Computed values

We ran HISS + transition-state theory with r2SCAN prefactors on an H at an O vacancy site in amorphous In Ta oxide with In and Ta in the atomic ratio 5:1 (avg. over sites) (remark: a learned potential made the glass; not checked against measurements; in r2SCAN it would probably ionise first at some sites) and found that its lg(k/s⁻¹) for the lowest-barrier H jump from metal to metal at 100 °C in charge state +1 is -3.8, its lg(k/s⁻¹) for the lowest-barrier H jump from metal to metal at 250 °C in charge state +1 is 1.1 and its lg(k/s⁻¹) for the lowest-barrier H jump from metal to metal at 400 °C in charge state +1 is 3.8.

When oxygen vacancy in amorphous In–Ga–Sn–O (In:Ga:Sn = 4:1:1) (avg. over sites) is calculated with HSE06 + transition-state theory with r2SCAN prefactors (remark: a learned potential made the glass; not checked against measurements; leaves out hops that are too fast for the theory, which lowers the mean), the log10 of the vacancy hop rate (s⁻¹), lowest-barrier hop, charge state +2, 100 °C is 3.2, the log10 of the vacancy hop rate (s⁻¹), lowest-barrier hop, charge state +2, 250 °C is 6.0 and the log10 of the vacancy hop rate (s⁻¹), lowest-barrier hop, charge state +2, 400 °C is 7.6.

When molecular H2 trapped interstitially in an amorphous In/Ga/Zn oxide, In:Ga:Zn = 1:1:2 (averaged over void-adjacent sites) is calculated with r2SCAN + transition-state theory (remark: a learned potential made the glass; not checked against measurements), the log10 of the lowest-barrier hop's rate per second, charge 0, H2 moving to another site, at 100 °C is 0.1.

When substitutional hydrogen on an oxygen site, H_O, in amorphous indium silicon zinc oxide (In:Si:Zn = 3:1:2) (avg. over sites) is calculated with HSE06 (relaxed in HSE06) + transition-state theory with r2SCAN prefactors (remark: a learned potential made the glass; not checked against measurements), the lg(k/s⁻¹) at 100 °C of the lowest-barrier reaction turning metal-bound H into hydroxyl, q = +1 is -0.1, the lg(k/s⁻¹) at 250 °C of the lowest-barrier reaction turning metal-bound H into hydroxyl, q = +1 is 3.7 and the lg(k/s⁻¹) at 400 °C of the lowest-barrier reaction turning metal-bound H into hydroxyl, q = +1 is 5.9.

We ran HSE06 (relaxed in HSE06) + transition-state theory with r2SCAN prefactors on an interstitially incorporated N2 molecule in amorphous-phase Ga2O3 (averaged over void-adjacent sites) (remark: a learned potential made the glass; not checked against measurements; a lower hop is often missed; one hop doesn't show how mobile it is) and found that its log10 of the lowest-barrier hop's rate per second, charge 0, N2 moving to another site, at 100 °C is -27.4, its log10 of the lowest-barrier hop's rate per second, charge 0, N2 moving to another site, at 250 °C is -16.0 and its log10 of the lowest-barrier hop's rate per second, charge 0, N2 moving to another site, at 400 °C is -9.8.

We ran r2SCAN + transition-state theory on an interstitial O2 molecule in amorphous In-Ga oxide (In:Ga = 1:2) (mean over sites beside voids) (remark: a learned potential made the glass; not checked against measurements; it may sooner change its charge at most sites; a lower hop is often missed; one hop doesn't show how mobile it is) and found that its log10 of the lowest-barrier hop's rate per second, charge 0, O2 moving to another site, at 100 °C is -9.2, its log10 of the lowest-barrier hop's rate per second, charge 0, O2 moving to another site, at 250 °C is -3.0 and its log10 of the lowest-barrier hop's rate per second, charge 0, O2 moving to another site, at 400 °C is 0.4.

We ran HSE06 + transition-state theory with r2SCAN prefactors on interstitial oxygen in amorphous gallium zinc oxide (Ga:Zn = 2:1) (avg. over sites) (remark: a learned potential made the glass; not checked against measurements; a lower hop is often missed) and found that its log10 Γ for the lowest-barrier hop of the extra oxide ion, Γ in s⁻¹, q = -2, 100 °C is 0.1, its log10 Γ for the lowest-barrier hop of the extra oxide ion, Γ in s⁻¹, q = -2, 250 °C is 3.9 and its log10 Γ for the lowest-barrier hop of the extra oxide ion, Γ in s⁻¹, q = -2, 400 °C is 6.0.

We ran r2SCAN + transition-state theory on oxygen vacancy in amorphous In–Ga–O (In:Ga = 1:1) (avg. over sites) (remark: a learned potential made the glass; not checked against measurements) and found that its log10 of the vacancy hop rate (s⁻¹), lowest-barrier hop, charge state +2, 100 °C is 4.2.

When Cl on O's site in amorphous In-Ga-Zn oxide (In:Ga:Zn = 3:2:1) (mean over sites) is calculated with r2SCAN + transition-state theory (remark: a learned potential made the glass; not checked against measurements; a lower hop is often missed; one hop doesn't show how mobile it is), the log10 of the Cl jump frequency per second via the lowest-barrier path, q = +1, at 100 °C is -9.8, the log10 of the Cl jump frequency per second via the lowest-barrier path, q = +1, at 250 °C is -3.2 and the log10 of the Cl jump frequency per second via the lowest-barrier path, q = +1, at 400 °C is 0.5.

When an O vacancy in amorphous In-Ga oxide (In:Ga = 1:5) (mean over sites) is calculated with HSE06 (relaxed in HSE06) + transition-state theory with r2SCAN prefactors (remark: a learned potential made the glass; not checked against measurements; leaves out hops that are too fast for the theory, which lowers the mean), the log10 of the vacancy hop rate (s⁻¹), lowest-barrier hop, charge state +2, 100 °C is 2.3, the log10 of the vacancy hop rate (s⁻¹), lowest-barrier hop, charge state +2, 250 °C is 5.3 and the log10 of the vacancy hop rate (s⁻¹), lowest-barrier hop, charge state +2, 400 °C is 7.0.

When interstitial chlorine in amorphous gallium zinc oxide (Ga:Zn = 1:1) (avg. over sites) is calculated with r2SCAN + transition-state theory (remark: a learned potential made the glass; not checked against measurements; a lower hop is often missed; one hop doesn't show how mobile it is), the log10 of the Cl jump frequency per second via the lowest-barrier path, q = -1, at 100 °C is -5.0, the log10 of the Cl jump frequency per second via the lowest-barrier path, q = -1, at 250 °C is 0.1 and the log10 of the Cl jump frequency per second via the lowest-barrier path, q = -1, at 400 °C is 2.9.

When an interstitial N2 molecule in amorphous Ga-Zn oxide (Ga:Zn = 1:2) (mean over sites beside voids) is calculated with HSE06 (relaxed in HSE06) + transition-state theory with r2SCAN prefactors (remark: a learned potential made the glass; not checked against measurements; a lower hop is often missed; one hop doesn't show how mobile it is), the log10 of the lowest-barrier hop's rate per second, charge 0, N2 moving to another site, at 100 °C is -9.9, the log10 of the lowest-barrier hop's rate per second, charge 0, N2 moving to another site, at 250 °C is -3.6 and the log10 of the lowest-barrier hop's rate per second, charge 0, N2 moving to another site, at 400 °C is -0.2.